{"formula": "O vacancy with added Se near the amorphous SiO2/amorphous InGaZnO4 interface", "case": "a-InGaZnO4 side of interface 1, d = 1.3 Å", "xc": "HISS", "remark": "one site in one model; a lower structure may be missing; the passivant doesn't stay bonded at the defect; includes a wider rearrangement of the stack; an unsure charge correction; not checked against measurements", "binding energy of Se relative to a free Se atom (positive if bound), Fermi level at the VBM of amorphous InGaZnO4 [eV]": 9.94, "dissociation energy for release of a free Se atom, E_F at midgap of a-InGaZnO4 [eV]": 2.83}